Relaxed structures from a DFT study of N on C's site next to P on C's site in SiC (P63mc)

They can include metastable forms and reference structures, such as a clean host or a free molecule. Learned potentials proposed many of the starting structures, and made any amorphous part.

A periodic cell (C198NPSi200), relaxed in r2SCAN:
400
Lattice="15.3894 0 0 -7.6947 13.3276 0 0 0 20.1543" pbc="T T T"
Si -0.001 0.001 0.001
Si 3.076 0 -0.001
Si 12.312 0 -0.001
Si -1.539 2.667 0
Si 1.538 2.667 0
Si -3.079 5.332 -0.002
Si -0.001 5.331 0.001
Si 3.078 5.332 -0.002
Si -1.539 7.995 0.001
Si 1.538 7.995 0.001
Si 4.616 7.995 -0.001
Si 10.772 7.995 -0.001
Si -6.156 10.662 0
Si -3.079 10.66 -0.001
Si -0.001 10.66 0
Si 3.078 10.66 -0.001
Si 6.155 10.662 0.001
C -0.001 0.001 1.889
C 3.075 0.001 1.886
C 6.154 0 1.885
C 9.234 0 1.885
C 12.313 0.001 1.886
C -1.539 2.667 1.889
C 1.538 2.667 1.889
C 4.615 2.668 1.885
C 7.694 2.669 1.882
C 10.774 2.668 1.885
C -3.078 5.333 1.888
C -0.001 5.332 1.89
C 3.077 5.333 1.888
C 6.153 5.334 1.882
C 9.235 5.334 1.882
C -4.617 7.997 1.888
C -1.539 7.997 1.891
C 1.538 7.997 1.891
C 4.616 7.997 1.888
C 7.694 7.997 1.887
C -6.156 10.663 1.889
C -3.079 10.661 1.887
C -0.001 10.661 1.888
C 3.077 10.661 1.887
C 6.155 10.663 1.889
Si -0.001 1.779 2.52
Si 3.076 1.778 2.516
Si 6.154 1.78 2.509
Si 9.235 1.78 2.509
Si 12.312 1.778 2.516
Si -1.54 4.444 2.52
Si 1.539 4.444 2.52
Si 4.616 4.445 2.517
Si 10.772 4.445 2.517
Si 7.694 4.451 2.507
Si -3.079 7.109 2.52
Si -0.001 7.109 2.521
Si 3.078 7.109 2.52
Si 6.155 7.11 2.517
Si 9.233 7.11 2.517
Si -4.618 9.773 2.518
Si -1.54 9.774 2.519
Si 1.539 9.774 2.519
Si 4.617 9.774 2.518
Si 7.694 9.774 2.518
Si -6.157 12.44 2.518
Si -3.082 12.438 2.51
Si -0.001 12.438 2.511
Si 3.081 12.438 2.51
Si 6.156 12.44 2.518
C -0.001 1.779 4.415
C 3.075 1.777 4.411
C 6.154 1.781 4.402
C 9.234 1.781 4.402
C 12.313 1.777 4.411
C -1.54 4.444 4.416
C 1.539 4.444 4.416
C 4.617 4.445 4.413
C 10.772 4.445 4.413
C 7.694 4.459 4.395
C -3.078 7.11 4.416
C -0.001 7.11 4.417
C 3.077 7.11 4.416
C 6.154 7.113 4.411
C 9.234 7.113 4.411
C -4.618 9.775 4.413
C -1.54 9.776 4.416
C 1.539 9.776 4.416
C 4.617 9.775 4.413
C 7.694 9.776 4.413
C -6.158 12.44 4.413
C -3.087 12.437 4.403
C -0.001 12.44 4.407
C 3.086 12.437 4.403
C 6.157 12.44 4.413
Si -0.001 0.001 5.037
Si 3.073 0.001 5.033
Si 12.315 0.001 5.033
Si -1.539 2.667 5.038
Si 1.538 2.667 5.038
Si 4.614 2.667 5.031
Si 7.694 2.689 5
Si 10.775 2.667 5.031
Si -3.079 5.333 5.04
Si -0.001 5.332 5.04
Si 3.078 5.333 5.04
Si 6.155 5.338 5.035
Si 9.233 5.338 5.035
Si -4.618 7.999 5.038
Si -1.54 7.997 5.039
Si 1.539 7.997 5.04
Si 4.617 7.999 5.038
Si 7.694 8 5.036
Si -6.157 10.663 5.037
Si -3.081 10.662 5.035
Si -0.001 10.664 5.037
Si 3.08 10.662 5.035
Si 6.156 10.663 5.037
Si -1.552 13.325 5.007
Si 1.551 13.325 5.007
C -0.001 0.001 6.926
C 3.074 -0.001 6.924
C 12.315 -0.001 6.924
C -1.539 2.667 6.928
C 1.538 2.667 6.928
C 4.614 2.664 6.92
C 7.694 2.702 6.877
C 10.774 2.664 6.92
C -3.08 5.333 6.929
C -0.001 5.333 6.929
C 3.079 5.333 6.929
C 6.155 5.34 6.923
C 9.233 5.34 6.923
C -4.618 8.001 6.925
C -1.54 7.999 6.929
C 1.539 7.999 6.929
C 4.617 8.001 6.925
C 7.694 8.002 6.923
C -6.158 10.664 6.926
C -3.08 10.665 6.926
C -0.001 10.667 6.933
C 3.079 10.665 6.926
C 6.156 10.664 6.926
C -1.555 13.323 6.895
C 1.554 13.323 6.895
Si 7.694 0.911 7.364
Si 1.535 0.891 7.557
Si 4.606 0.89 7.551
Si 10.782 0.89 7.551
Si 13.853 0.89 7.557
Si -0.001 3.556 7.56
Si 3.078 3.557 7.56
Si 6.147 3.565 7.551
Si 9.241 3.565 7.551
Si 12.31 3.557 7.56
Si -1.54 6.221 7.56
Si 1.539 6.221 7.56
Si 4.617 6.226 7.566
Si 7.694 6.228 7.562
Si 10.771 6.226 7.566
Si -3.081 8.885 7.558
Si -0.001 8.885 7.561
Si 3.08 8.885 7.558
Si 6.157 8.887 7.559
Si 9.232 8.887 7.559
Si -4.621 11.551 7.558
Si -1.544 11.551 7.553
Si 1.543 11.551 7.554
Si 4.62 11.551 7.558
Si 7.694 11.552 7.559
C 6.09 3.6 9.429
C 9.299 3.6 9.429
C 1.525 0.892 9.454
C 4.566 0.886 9.456
C 10.822 0.886 9.456
C 13.863 0.892 9.454
P 7.694 1.044 9.538
C -0.001 3.556 9.456
C 3.072 3.556 9.457
C 12.316 3.556 9.457
C -1.538 6.221 9.455
C 1.537 6.221 9.455
C 4.613 6.239 9.456
C 7.694 6.242 9.452
C 10.776 6.239 9.456
C -3.081 8.88 9.454
C 0 8.886 9.456
C 3.08 8.88 9.454
C 6.155 8.89 9.455
C 9.233 8.89 9.455
C -4.624 11.549 9.456
C -1.56 11.521 9.457
C 1.559 11.521 9.457
C 4.623 11.549 9.456
C 7.694 11.553 9.455
Si -0.001 0 10.079
Si -1.537 2.67 10.079
Si 1.536 2.67 10.079
Si 4.612 2.675 10.075
Si 10.777 2.675 10.075
Si -0.001 5.333 10.078
Si 3.083 5.339 10.077
Si 6.163 5.349 10.104
Si 9.225 5.349 10.104
Si 12.305 5.339 10.077
Si -4.618 7.999 10.079
Si -1.541 7.995 10.078
Si 1.54 7.995 10.078
Si 4.617 7.999 10.079
Si 7.694 8.003 10.08
Si -3.099 10.639 10.082
Si 3.098 10.639 10.082
Si -0.001 10.657 10.084
Si 6.16 10.66 10.081
Si 9.228 10.66 10.081
Si -4.653 13.324 10.082
Si 4.652 13.324 10.082
Si -1.715 13.233 10.158
Si 1.714 13.233 10.158
Si 7.694 3.194 10.305
C 0 0.002 11.969
C 1.546 2.665 11.969
C 4.655 2.665 11.971
C 10.734 2.665 11.971
C 13.843 2.665 11.969
C -3.073 5.329 11.966
C -0.001 5.33 11.967
C 3.072 5.329 11.966
C 6.101 5.375 11.987
C 9.288 5.375 11.987
C -4.614 8.01 11.969
C -1.54 7.994 11.968
C 1.539 7.994 11.968
C 4.613 8.01 11.969
C 7.694 8.001 11.973
C -6.158 10.666 11.971
C -3.083 10.659 11.973
C 0 10.655 11.971
C 3.082 10.659 11.973
C 6.157 10.666 11.971
C -4.623 13.326 11.974
C -1.564 13.3 12.015
C 1.563 13.3 12.015
C 4.622 13.326 11.974
N 7.694 2.543 12.109
Si 7.694 4.487 12.429
Si 6.149 1.736 12.641
Si 9.24 1.736 12.641
Si 0 1.777 12.6
Si 3.087 1.776 12.602
Si 12.301 1.776 12.602
Si -1.539 4.444 12.596
Si 1.538 4.444 12.596
Si 4.611 4.458 12.606
Si 10.777 4.458 12.606
Si -3.084 7.107 12.597
Si 0 7.106 12.598
Si 3.083 7.107 12.597
Si 6.144 7.124 12.612
Si 9.244 7.124 12.612
Si -4.621 9.774 12.602
Si -1.543 9.766 12.602
Si 1.542 9.766 12.602
Si 4.62 9.774 12.602
Si 7.694 9.774 12.601
Si -6.162 12.439 12.605
Si -3.105 12.42 12.631
Si 0 12.42 12.613
Si 3.104 12.42 12.631
Si 6.161 12.439 12.605
C 7.694 4.43 14.422
C 0 1.777 14.495
C 3.078 1.774 14.496
C 6.152 1.769 14.508
C 9.236 1.769 14.508
C 12.31 1.774 14.496
C -1.539 4.442 14.493
C 1.538 4.442 14.493
C 4.613 4.437 14.497
C 10.776 4.437 14.497
C -3.08 7.106 14.494
C 0 7.107 14.494
C 3.079 7.106 14.494
C 6.158 7.112 14.502
C 9.231 7.112 14.502
C -4.619 9.772 14.498
C -1.541 9.771 14.497
C 1.54 9.771 14.497
C 4.618 9.772 14.498
C 7.694 9.775 14.497
C -6.158 12.439 14.499
C -3.088 12.431 14.514
C 0 12.434 14.503
C 3.087 12.431 14.514
C 6.157 12.439 14.499
Si -0.001 0 15.12
Si 3.072 -0.001 15.126
Si 12.317 -0.001 15.126
Si -1.539 2.666 15.116
Si 1.538 2.666 15.116
Si 4.612 2.667 15.124
Si 7.694 2.68 15.106
Si 10.777 2.667 15.124
Si -0.001 5.329 15.116
Si 3.078 5.33 15.117
Si 6.169 5.322 15.091
Si 9.219 5.322 15.091
Si 12.31 5.33 15.117
Si -1.541 7.992 15.117
Si 1.54 7.992 15.117
Si 4.619 7.994 15.12
Si 7.694 7.998 15.122
Si 10.769 7.994 15.12
Si -3.083 10.654 15.127
Si 0 10.655 15.122
Si 3.082 10.654 15.127
Si 6.157 10.661 15.12
Si 9.232 10.661 15.12
Si -1.542 13.319 15.129
Si 1.541 13.319 15.129
C -0.001 0 17.009
C 3.075 0 17.012
C 12.313 0 17.012
C -1.539 2.665 17.006
C 1.538 2.665 17.006
C 4.615 2.664 17.01
C 7.694 2.667 16.999
C 10.773 2.664 17.01
C -3.078 5.33 17.006
C 0 5.33 17.006
C 3.077 5.33 17.006
C 6.159 5.328 16.992
C 9.229 5.328 16.992
C -4.617 7.996 17.008
C -1.54 7.995 17.006
C 1.539 7.995 17.006
C 4.616 7.996 17.008
C 7.694 7.998 17.01
C -6.156 10.662 17.009
C -3.079 10.658 17.013
C -0.001 10.659 17.009
C 3.078 10.658 17.013
C 6.155 10.662 17.009
C -1.54 13.324 17.012
C 1.539 13.324 17.012
Si 1.537 0.89 17.639
Si 4.615 0.888 17.639
Si 7.694 0.89 17.634
Si 10.774 0.888 17.639
Si 13.851 0.89 17.639
Si -0.001 3.554 17.636
Si 3.077 3.554 17.637
Si 6.157 3.556 17.631
Si 9.232 3.556 17.631
Si 12.312 3.554 17.637
Si -1.54 6.218 17.636
Si 1.539 6.218 17.636
Si 4.62 6.216 17.629
Si 7.694 6.217 17.629
Si 10.768 6.216 17.629
Si -3.079 8.881 17.639
Si -0.001 8.881 17.637
Si 3.078 8.881 17.639
Si 6.155 8.884 17.638
Si 9.233 8.884 17.638
Si -4.618 11.549 17.639
Si -1.54 11.547 17.64
Si 1.539 11.547 17.64
Si 4.617 11.549 17.639
Si 7.694 11.55 17.638
C 1.538 0.89 19.533
C 4.616 0.888 19.532
C 7.694 0.889 19.529
C 10.773 0.888 19.532
C 13.851 0.89 19.533
C -0.001 3.555 19.531
C 3.076 3.555 19.531
C 6.155 3.555 19.527
C 9.233 3.555 19.527
C 12.312 3.555 19.531
C -1.539 6.219 19.532
C 1.538 6.219 19.532
C 4.617 6.219 19.526
C 7.694 6.219 19.526
C 10.772 6.219 19.526
C -3.078 8.883 19.533
C -0.001 8.883 19.532
C 3.077 8.883 19.533
C 6.155 8.885 19.533
C 9.234 8.885 19.533
C -1.539 11.549 19.533
C 1.538 11.549 19.533
C -4.617 11.55 19.533
C 4.616 11.55 19.533
C 7.694 11.551 19.533
Si 7.694 2.668 20.148
Si 6.155 5.332 20.149
Si 9.233 5.332 20.149
Si 6.155 0 20.151
Si 9.233 0 20.151
Si 4.616 2.667 20.151
Si 10.773 2.667 20.151
Si 7.694 7.996 20.152
